Simulation summary

With r2SCAN+rVV10 with HSE06 band edges, we obtain for the Ni(001)/polar orthorhombic hafnia-structured HfO2(210) interface a Schottky barrier to the conduction band of 2.66 eV. When Ni on HfO2 is measured, the Schottky barrier for electrons is 3.4 eV (ALD film on (100) Si, internal photoemission).

Calculations on NiSi(111) covered by TaC(100) with r2SCAN+rVV10 yield a work of interfacial separation of 2.49 J/m^2, a d_min (film–substrate) of 1.89 Å and a contact potential difference (CPD) of -1.13 eV.

Calculations on the junction between CdSe and ZnCdSe (Zn content 43.75%) on a (001) ZnTe substrate with HSE06+SOC yield a conduction-band edge of Zn0.4375Cd0.5625Se above that of CdSe of 0.226 eV, a valence-band edge of CdSe above that of Zn0.4375Cd0.5625Se of -0.0755 eV, a computed energy gap of CdSe of 1.38 eV and a computed energy gap of Zn0.4375Cd0.5625Se of 1.53 eV.

With r2SCAN+rVV10, we obtain for KNdTe2(0001) covered by CaI2(0001) a work of interfacial separation of 0.180 J/m^2, a d_min (film–substrate) of 3.73 Å and an interface dipole of 0.521 eV.

Calculations on P63mc CdS(10-10) on R-3m SrCN2(11-20) with r2SCAN+rVV10 yield a work of interfacial separation of 0.801 J/m^2, a d_min (film–substrate) of 2.22 Å and an interface dipole of 1.73 eV.

With r2SCAN+rVV10, we obtain for NdSb(100) covered by LaS(100) a work of interfacial separation of 0.896 J/m^2, a d_min (film–substrate) of 3.26 Å and a contact potential difference (CPD) of -1.91 eV.

With GGA-PBEsol, we obtain for Ho3Pt2Al4 (space group P-6, No. 174) a compression modulus of 106 GPa.

Calculations on the junction between In0.4375Ga0.5625As0.6875Sb0.3125 and AlAs on a (001) In0.25Al0.75As substrate with HSE06+SOC yield a conduction-band edge of AlAs above that of In0.4375Ga0.5625As0.6875Sb0.3125 of 0.376 eV, a valence-band edge of In0.4375Ga0.5625As0.6875Sb0.3125 above that of AlAs of 1.04 eV, a computed energy gap of In0.4375Ga0.5625As0.6875Sb0.3125 of 0.413 eV and a computed energy gap of AlAs of 1.82 eV.

With r2SCAN+rVV10, we obtain for SiO2(001) (P41212) covered by Ba2OTe(001) a d_min (film–substrate) of 2.51 Å and an interface dipole of -2.86 eV.

With r2SCAN+rVV10 with HSE06 band edges, we obtain for BaNiO3(10-10) covered by NiWO4(120) a valence-band edge of NiWO4 above that of BaNiO3 of 0.147 eV and a conduction-band edge of NiWO4 above that of BaNiO3 of 0.837 eV.

With r2SCAN+rVV10 with HSE06 band edges, we obtain for LiO(11-20) covered by TiRu(110) (remark: this method failed a lab check: a barrier's change between two metals on one substrate) a Schottky barrier to the conduction band of 1.32 eV and a Schottky barrier to the valence band of 3.04 eV.

With r2SCAN with HSE06 band edges, we obtain for Ba deposited on ZnS(001) (remark: this method failed a lab check: a barrier's change between two contacts on one III–V crystal; this method failed a lab check: a barrier's change between two nitrides or other such compounds on Si or Ge) a Schottky barrier to the conduction band of 0.874 eV and a Schottky barrier to the valence band of 2.48 eV.